Crystal & Symmetry & Method & Remark & Enthalpy of formation [eV atom⁻¹] \\
\hline
K4PBr & R-3m & PET-OMAD-S (machine-learned potential) & - & -0.72 \\
Na2BaSnO4 & P-6m2 & DFT (r2SCAN) & doubtful: it includes the strain energy of another functional's geometry & -1.87 \\
Er3Mn11C4 & Cmmm & DFT (PBE) & - & -0.08 \\
InGa3P3As & P3m1 & AM05 & - & -0.30 \\
CdVSb2 & R3m & DFT (PBEsol) & - & 0.40 \\
Hg2CdTe3 & P3m1 & DFT (PBEsol) & - & -0.22 \\
B4P2AsSb & R3m & DFT (PBE) & - & -0.01 \\
Al4SbN3 & Cm & DFT (PBEsol) & - & -0.71 \\
SnCdO2 & P4mm & rev-vdW-DF2 & - & -1.08 \\
filled skutterudite CaOs4Sb12 & Im-3 & WC & doubtful: it includes the strain energy of another functional's geometry & -0.06 \\
Cd3ZnS4 & Cmmm & DFT (PBEsol) & - & -0.54 \\
AlGaP2O8 & C2 & MACE-MPA-0+D3(BJ) (machine-learned potential) & - & -2.57 \\